HfZrPdPtSi2 in Pmc21, (010) surface, 22.6 Å film | DFT-LDA (remark: doubtful: it includes the strain energy of another functional's geometry) | surface energy per unit area 2.76 J m-2
white tin (Sn), (001) slab, thickness t = 11.1 Å | r2SCAN+rVV10 (remark: doubtful: it includes the strain energy of another functional's geometry) | surface energy per unit area 0.66 J m-2; vs observed: Sn (I41/amd): mean surface energy = 0.68 J/m² (polycrystal)
AlGaInSb₃ in P3m1, (112̄0) slab, thickness t = 4.4 Å | DFT (PBEsol) | surface energy per unit area 0.44 J m-2
β-Ga₂O₃ in C2/m, (100) slab, thickness t = 6.0 Å | revPBE (remark: doubtful: it includes the strain energy of another functional's geometry) | surface energy per unit area 0.23 J m-2
Al₄GaPSb₄ in R3m, (112̄0) slab, thickness t = 8.5 Å | MACE-MPA-0+D3(BJ) (machine-learned potential) | surface energy per unit area 0.67 J m-2
S₄SnZr in Imma, (110) slab, thickness t = 7.7 Å | PET-OMAD-S (machine-learned potential) | surface energy per unit area 0.44 J m-2
BaSr in Cmmm, (010) slab, thickness t = 16.8 Å | revPBE+D3(BJ) (remark: doubtful: it includes the strain energy of another functional's geometry) | surface energy per unit area 0.46 J m-2
MoW in Cmme, (110) slab, thickness t = 7.7 Å | DFT (PBEsol) | surface energy per unit area 3.60 J m-2
GaIn₂P₃ in Imm2, (100) slab, thickness t = 4.0 Å | DFT (PBE) (remark: doubtful: it includes the strain energy of another functional's geometry) | surface energy per unit area 0.49 J m-2
orthorhombic F₂Sn, (001) slab, thickness t = 16.3 Å | DFT (PBEsol) | surface energy per unit area 0.15 J m-2
wurtzite GaN in P6₃mc, (101̄0) slab, thickness t = 8.4 Å | DFT (PBE) | surface energy per unit area 1.53 J m-2
Si3C in Imm2, (110) surface, 9.7 Å film | DFT-LDA (remark: doubtful: it includes the strain energy of another functional's geometry) | surface energy per unit area 1.72 J m-2